DFT results

crystal; symmetry; case; functional; remark; result
amorphous In-Ga oxide (In:Ga = 1:5); -; "Ga atom (with a share of the trapped electrons; neighbours O at 1.89, 1.91 and 1.94 Å; nearest metal Ga at 2.47 Å; 2.8 Å from the defect) at interstitial H (charge -1; as a hydroxyl; nearest metals Ga at 2.6 Å, In at 2.7 Å, Ga at 2.8 Å, Ga at 3.1 Å and Ga at 3.2 Å)"; r²SCAN; "a learned potential made the glass; metals trap two of the electrons, and in HSE06 such forms are almost never as stable as charge +1; includes a lasting rearrangement of the glass"; gain of s electrons in the atom's sphere (relative to the same atom without the defect) 0.08
added Rh atom in a-TeO2; -; total charge +2, EF halfway between the band edges, sample mean over cells with the metal at each cell's lowest-energy site; HSE06 on r2SCAN geometries; "not checked against measurements; a learned potential made the glass"; solution energy (against a free Rh atom) -3.39 eV
bare (0001)-oriented β-Si3N4 surface; -; C atom (bonded to 2 C and F) of intact adsorbed hexafluorobutadiene, surface coverage 0.67 nm⁻²; PBEsol ΔSCF on r2SCAN+rVV10 geometries; "its lab check passed, but had no case like this; the surface is metastable, as it has a lower form; at best metastable, as a reacted form is lower; less sure, as electrons probably drifted into a level that the hole pulls down"; core-level C 1s binding energy (from the vacuum level of the adsorbate-free surface, calibrated to one measured line) 293.44 eV
intermetallic NiAl; Pm-3m; randomly distributed substitutional Zn on Al sites, Al-site fraction 50%, overall site fraction 25.0/100; LDA on PBEsol geometries; -; density of states at the Fermi level 0.47 states/(eV atom)
In-Ga-O in the amorphous phase (In:Ga at. ratio 1:2); -; "O atom (bonded to 2 In and 2 Ga; 2.72 Å from the defect) at an O vacancy holding two H (charge 0; as two H on metals; the missing O was bonded to 3 Ga; nearest metals Ga at 1.9 Å, Ga at 2.3 Å, Ga at 2.4 Å, Ga at 2.9 Å and Ga at 3.0 Å)"; HSE06 on r2SCAN geometries; "such values missed their lab check; a learned potential made the glass"; quadrupole coupling C_Q of ¹⁷O -1.64 MHz
monoclinic ZrO2; P21/c; Cl_O-H_i complex, charge +1, spin 1/2, on the O site with 3 Zr at a mean 2.09 Å, about C1 symmetry, nucleus: Zr with 7 O at 2.05 to 2.29 Å, 3.17 Å from the atom with the most spin; r2SCAN on HSE06 geometries; "hardly checked against measurements for such a metal; this charge is never the stable one; the orbital term is left out, and may be large; the isotropic part lacks core polarization; in a test radical the isotropic part was over 25% off the all-electron value"; axial ⁹¹Zr hyperfine coupling b (A∥ = a + 2b) -4.97 MHz
OH-terminated 4H-SiC(0001), one OH per outermost Si atom; -; ordered monolayer of the silanetriol C11H26O4Si (O-H* + R-Si(OH)3 → O-Si(OH)2R* + H2O, R = 11-hydroxyundecyl), 4.88 molecules per square nanometre, with 2 in the computational cell; rev-vdW-DF2; "not checked against measurements; on the hexagonally stacked one of this polytype's two terraces; the silanes aren't cross-linked"; "reaction energy per molecule (from the uncoated surface and the gas, negative if favourable) -0.75 eV; reaction energy per area (from the uncoated surface and the gas, negative if favourable) -3.7 eV/nm²"
amorphous In-Ga-Zn oxide (In:Ga:Zn = 4:1:1); -; "O atom (bonded to 4 In; 3.11 Å from the defect) at an O vacancy (charge +2; the missing O was bonded to 4 In; nearest metals In at 2.2 Å, In at 2.5 Å, In at 2.5 Å, In at 2.6 Å and In at 3.1 Å)"; r²SCAN; "not checked against measurements; a learned potential made the glass; without the cell's charged background, about 0.2 eV higher per unit of positive charge; with the core hole its sign may differ"; "initial-state O 1s binding-energy shift (relative to its element's mean in the defect-free film) 0.59 eV; initial-state O 1s binding-energy shift (relative to the same atom without the defect) 0.38 eV"
Si(100)-(2×1), with one OH and one H on each dimer, and every OH on the same side of the row; -; band of the Si-O stretch of OH bonded to Si (one mode per cell) at the reacting site after the step O-H* + MoO2Cl2 → O-MoO2Cl* + HCl, 1.2 nm² cell; GGA-PBEsol; "not checked against measurements; the product may have lower forms"; infrared intensity (per cell, field normal to the surface) 22 km/mol
gaseous MnCp(CO)(SMe2); -; name: carbonyl(cyclopentadienyl)(dimethyl sulfide)manganese; PBE0-D3(BJ)//ωB97X-D3(BJ); -; electronic energy of the quintet relative to the triplet 0.24 eV
polar orthorhombic HfO2 with Sn substituting for 6.25% of the cations; -; biaxially strained (-2%) (001) film, single Hf30Sn2O64 SQS, coherent polarization reversal, O-crossing path through Pbcm (cation planes traversed); HSE06 on r2SCAN+rVV10 geometries; -; calculated band gap (at the transition state) 5.51 eV
gas-phase ligand-exchange reaction TaF5 + In(CH3)3 → Ta(CH3)F4 + In(CH3)2F; -; -; ωB97X-D3(BJ); -; "Ta-F distance (reacting bond in the first reactant) 1.85 Å; Ta-F Mayer bond order (reacting bond in the first reactant) 1.07; Hirshfeld charge on the Ta in the first reactant 1.04 e; In-C distance (reacting bond in the second reactant) 2.15 Å; In-C Mayer bond order (reacting bond in the second reactant) 1.03; Hirshfeld charge on the In in the second reactant 0.60 e"
rutile (TiO2); -; F_O-F_O complex, charge 0, spin 1, about C2 symmetry, nucleus: O with 3 Ti at 1.86 to 2.03 Å, 2.03 Å from the atom with the most spin, mean of 2 alike; DD-PBE0 on HSE06 geometries; -; "isotropic ¹⁷O hyperfine coupling a 2.47 MHz; axial ¹⁷O hyperfine coupling b (A∥ = a + 2b) -1.12 MHz; net spin on the atom (in its Voronoi cell) 0.013 electrons"
V_N–2H complex near the Al2O3/GaN(0001) interface; -; 1.5 Å deep in GaN, interface 1, Ga-face (0001) GaN/Al2O3; r²SCAN; "one site in one model; the defect moves or rebonds away from this site; includes a wider rearrangement of the stack; not checked against measurements"; binding energy (positive if bound) relative to 2 separate atoms of interstitial H 5.1 Å into the GaN (Fermi level at the CBM of GaN) 3.02 eV
excess bromine atom in a-TaN; -; in one cell, at the highest saddle of the easiest endless path, with nearby atoms Ta 2.48, N 2.55, Ta 2.56, Ta 2.68, Ta 2.77, Ta 2.79, Ta 2.79, Ta 3.07 Å away, without zero-point energy; r²SCAN; "not checked against measurements; a cell of the glass isn't fully settled; the settled glass's own saddles weren't calculated, which makes the barrier unsure; a most stable site has a host atom moved to another place, and a lower one may have been missed; for H in metallic glasses such barriers are mostly above the measured ones; a learned potential made the glass"; activation energy of diffusion 4.18 eV
polar orthorhombic Hf0.5Zr0.5O2(111) thin film (space group Pca2_1) with platinum (111) top and bottom electrodes shorted together; -; 6 cation planes thick, ordered alloy, fcc Pt strained to fit the film, abrupt single-domain model, polarization counted from cubic fluorite, polarized from bottom to top, with one O vacancy in the outermost layer at the top interface, one per 45 Å², neutral cell, planes counted from the interface that the polarization points away from; r2SCAN+rVV10; "not checked against measurements; an electrode reconstructed"; "defect-induced band shift relative to the Fermi level in cation plane 2 -0.07 eV; defect-induced band shift relative to the Fermi level in cation plane 3 -0.09 eV; defect-induced band shift relative to the Fermi level in cation plane 4 -0.11 eV; defect-induced band shift relative to the Fermi level in cation plane 5 -0.13 eV"
bulk CrF3; R-3c; etch reaction CrF3(s) + Hhfac(g) → CrF2(hfac)(g) + HF(g); r2SCAN+rVV10; -; overall reaction energy per atom removed 3.11 eV
HfO2/SiO2 on Si0.5Ge0.5(001) strained to Si; -; "Si dangling bond (backed by one Ge, one O and one Si) with added F (charge 0; 0.2 Å into the amorphous SiO2 from the Si0.5Ge0.5/SiO2 interface at the channel's lower face; nearest its centre are F at 0.8 Å, Si at 0.8 Å and O at 2.0 Å) in a stack"; PBEsol on HSE06 geometries; "atoms' shifts narrowly missed their lab check; one small model of the interface; the alloy is an ordered stand-in"; "initial-state O 1s binding-energy shift caused by the defect (mean over 2 atoms 3.9 Å from the defect's centre) -0.05 eV; initial-state Si 2p binding-energy shift caused by the defect (mean over 2 atoms 4.1 Å from the defect's centre) 0.02 eV; initial-state Si 2p binding-energy shift caused by the defect (one atom 4.2 Å from the defect's centre) 0.02 eV; initial-state O 1s binding-energy shift caused by the defect (one atom 4.2 Å from the defect's centre) 0.01 eV; initial-state Si 2p binding-energy shift caused by the defect (one atom 4.3 Å from the defect's centre) -0.05 eV; initial-state Ge 2p binding-energy shift caused by the defect (mean over 2 atoms 4.3 Å from the defect's centre) 0.01 eV"
regular Si-Si bond + Cl, near the SiO2/Si0.75Ge0.25(001) interface (Si0.75Ge0.25 strained to Si); -; within Si0.75Ge0.25, 1.6 Å from interface no. 1; HSE; "one site in one model; the passivant doesn't stay bonded at the defect; the defect moves or rebonds away from this site; its depth differs with its charge; this method missed its lab check"; isotropic Ge-73 hyperfine coupling of the atom with the most spin (charge state 0) -116.2 MHz
a-In–Ga–Zn–O with cation ratio In:Ga:Zn = 1:2:1; -; Ga atom (bonded to 5 O at 1.92 to 2.04 Å), quenched sample no. 8, free of defects; LAK on r2SCAN geometries; "such values missed their lab check; a learned potential made the glass"; quadrupole coupling C_Q of ⁷¹Ga 20.4 MHz
lithium niobium oxide LiNbO3; R3c; (10-10) cleavage, LiNbO3-type structure, a corrugated cut whose sides interlock by 0.24 Å, with O outermost on one side and Li and O on the other; r2SCAN+rVV10 on r2SCAN geometries; "not checked against measurements; a lower magnetic state may have been missed; may depend on the slab's thickness"; rigid work of separation (both faces together, unrelaxed) 5.92 J/m²
cubic Y2O3; -; Al_Y, charge +2, spin 1, on the Y site with 6 O at a mean 2.28 Å, about C2 symmetry, nucleus: Y with 6 O at 2.24 to 2.37 Å, 4.96 Å from the atom with the most spin, mean of 2 alike; DD-PBE0 on HSE06 geometries; -; net spin on the atom (in its Voronoi cell) 0.001 electrons
one Si atom on free-standing monolayer H-phase MoS2 with the closest cross-face pair of S vacancies; -; -; rev-vdW-DF2 on r2SCAN+rVV10 geometries; "r2SCAN+rVV10 missed the one such barrier measured; bonds of the sheet break open; partly strain, at r2SCAN+rVV10's lattice constant"; energy relative to the free atom (at the transition state for passing through) -1.38 eV
aluminum arsenide AlAs; F-43m; As PKA, 144-atom simulation box at 0 K, one trajectory at recoil energy 14.3 eV, 4 bonded Al neighbours, knock-on along [1 0.08 0.09] at 55° to the direction towards one of them, Al atom 4.5 Å forward along the recoil axis and 1.5 Å off it; r2SCAN molecular dynamics; -; "number of vacant Al sites left 0.00; number of vacant As sites left 1; number of atoms left out of place (interstitial, shifted or on another element's site) 2; number of atoms that took a like atom's site 0.00; final distance of the struck atom from its site 4.9 Å"
gas-phase conversion of RhClI2 to RhI3 via protonolysis by HI with release of HCl; -; -; transition-state theory with Eckart tunneling on PW6B95-D3(BJ)//ωB97X-D3(BJ); "the same calculation in ωB97M-V missed its lab check on rates; a ground state's spin is unsure; overstated, as the saddle lies below the reactants"; "log10 of the rate constant in cm³ molecule⁻¹ s⁻¹ (100 °C, high-pressure limit) -9.7; log10 of the rate constant in cm³ molecule⁻¹ s⁻¹ (200 °C, high-pressure limit) -10.0; log10 of the rate constant in cm³ molecule⁻¹ s⁻¹ (300 °C, high-pressure limit) -10.5; log10 of the rate constant in cm³ molecule⁻¹ s⁻¹ (400 °C, high-pressure limit) -10.9"
S-doped AlN (P63mc, 2.78% of N sites substituted, 1.3×10²¹ cm⁻³); -; dopants neutral and periodically arranged, cell fixed at undoped r2SCAN, Wyckoff site symmetry m, no SOC; LAK on r2SCAN geometries; not checked against measurements; "calculated mean energy of the majority-spin impurity band in the gap (above the valence band edge) 4.05 eV; calculated bottom of the majority-spin impurity band in the gap (above the valence band edge) 3.91 eV; calculated top of the majority-spin impurity band in the gap (above the valence band edge) 4.12 eV; filling of the majority-spin impurity band in the gap 100 %; share on S of the majority-spin impurity band in the gap 0.0 %; share on S's neighbors of the majority-spin impurity band in the gap 21 %"
sphalerite-structure Al0.75Sc0.25N:(Mg,Si) with 4.17 at.% Mg and 4.17 at.% Si relative to all cations; -; zero pressure, one Al32Sc12Si2Mg2N48 SQS; r2SCAN+rVV10; not checked against measurements; energy relative to the wurtzite phase 111.9 meV per formula unit
In-Ga-O in the amorphous phase (In:Ga at. ratio 1:1); -; "O atom (bonded to 1 In and 1 Ga; to 1 In and 2 Ga without the defect; 3.29 Å from the defect) at an O vacancy holding one H (charge +1; as H on metal; the missing O was bonded to 2 In and 1 Ga; nearest metals Ga at 1.7 Å, In at 2.2 Å, In at 2.3 Å, In at 3.6 Å and In at 3.7 Å)"; r²SCAN; "such values missed their lab check; a learned potential made the glass"; "quadrupole coupling C_Q of ¹⁷O 5.94 MHz; field-gradient asymmetry η 0.69"
amorphous InGaZnO4 with 6.9 OH groups/nm²; -; "surface In atom (bonded to 4 O; 4.3 Å below the adsorbate-free surface's top heavy atom) beside the adsorbed product of the step O-H* + O-AlMe(OiPr)* → (O)2Al(OiPr)* + CH4 (earlier: AlMe2(OiPr) monomer binds at O-H and loses Me as CH4), surface coverage 0.86 nm⁻²"; HSE06 ΔSCF on r2SCAN+rVV10 geometries; "its lab check passed, but had no case like this; one small patch, and a learned potential made the glass; the surface is metastable, as it has a lower form; the product may have lower forms"; core-level In 3d5/2 binding-energy shift (relative to the substrate's own line) -0.08 eV
one P atom on a free-standing trigonal prismatic (1H) WS2 monolayer with one top-plane S atom removed; -; -; RPBE-D3(0) on r2SCAN+rVV10 geometries; barely checked against measurements; "binding energy (at its deepest site, against the free atom, positive if bound) 4.33 eV; energy relative to an adatom on the pristine sheet (at its deepest site) -3.62 eV"
HfO2; Pca21; La on Hf's site next to interstitial H, charge -1, spin 1/2, about C1 symmetry, nucleus: Hf with 7 O at 2.00 to 2.29 Å and 1 H at 2.21 Å, 2.21 Å from the atom with the most spin; PBEsol on HSE06 geometries; "this charge is never the stable one; the electron may be partly the host's own; the isotropic part lacks core polarization"; "isotropic ¹⁷⁷Hf hyperfine coupling a 7.47 MHz; axial ¹⁷⁷Hf hyperfine coupling b (A∥ = a + 2b) 6.52 MHz"
oxygen-vacancy–nitrogen complex near the interface of an amorphous Al2O3 film on amorphous InGaZnO4; -; 2.0 Å from interface 1 on the amorphous Al2O3 side; r²SCAN; "one site in one model; one charge is only metastable; the defect moves or rebonds away from this site; includes a wider rearrangement of the stack; an unsure charge correction; the same calculation in HSE06 missed its lab check"; transition level above valence band of amorphous InGaZnO4 (+4/+3) 1.63 eV